First-principles data

At the transition-state theory on r2SCAN+rVV10 (no better than guessing on published processes) level, the initial uptake of bis(ethylcyclopentadienyl)ruthenium after the inhibitor hexanethiol (100 Pa; a full layer wherever it stays) on TiN(100) (bare) vs. a-Si3N4 (NH2: 4.3 nm⁻², NH: 4.3 nm⁻²) (precursor at 10 Pa) (remark: this method missed its lab check on sticking probabilities; first steps on ideal surfaces, not a film's selectivity; one patch of a glass that a learned potential made; the slab has a lower form; this approach missed its lab check on selectivity; uptake on Si3N4 is rough; uptake on TiN(100) may be too low) shows a lg of the uptake rate on TiN(100) relative to that on Si3N4, at 150 °C of -57.5, a lg of the uptake rate on TiN(100) relative to that on Si3N4, at 250 °C of -46.4 and a lg of the uptake rate on TiN(100) relative to that on Si3N4, at 350 °C of -38.9.